| compound | symmetry | system | functional | remark | isotropic ²⁹Si hyperfine coupling a [MHz] | axial ²⁹Si hyperfine coupling b (A∥ = a + 2b) [MHz] |
|---|---|---|---|---|---|---|
| diamond cubic silicon | Fd-3m | Al-O pair (Al(Si)–O(i)), charge 0, spin 1/2, about Cs symmetry, nucleus: Si with 4 Si at 2.36 to 2.37 Å, 3.66 Å from the atom with the most spin, mean of 2 alike | DD-PBE0 on HSE06 geometries | this charge is never the stable one; probably depends on the cell's size; sensitive to the k-mesh; the isotropic part lacks core polarization | -5.21 | -3.38 |
| β-silicon nitride | - | O-O pair (O(i)–O(i)), charge -1, spin 1/2, about C1 symmetry, nucleus: Si with 4 N at 1.72 to 1.75 Å, 2.65 Å from the atom with the most spin | r2SCAN on HSE06 geometries | the isotropic part lacks core polarization | -56.7 | -4.71 |
| 4H-silicon carbide | P63mc | F-O pair (F(C)–O(i)), 4H polytype, charge 0, spin 1/2, on the quasi-cubic site of C, about Cs symmetry, nucleus: Si with 1 F at 1.77 Å and 3 C at 1.84 to 1.85 Å, with the most spin, mean of 2 alike | r2SCAN on HSE06 geometries | probably depends on the cell's size; the isotropic part lacks core polarization | -68.8 | -20.3 |
| alpha-quartz SiO2 | P3221 | Ir on Si's site, charge -3, spin 1, about C1 symmetry, nucleus: Si with 4 O at 1.56 to 1.65 Å, 3.36 Å from the atom with the most spin | PBEsol on HSE06 geometries | the ground state is unsure; the isotropic part lacks core polarization | -8.13 | -1.16 |
| sinoite (disilicon dinitride oxide) | - | B-vacancy pair (B(Si)–v(N)), charge -1, spin 1/2, about C1 symmetry, nucleus: Si with 1 O at 1.68 Å, 2 N at 1.81 to 1.83 Å and 1 Si at 2.48 Å, 2.92 Å from the atom with the most spin | PBEsol on HSE06 geometries | this charge is never the stable one; the isotropic part lacks core polarization | -179 | -19.0 |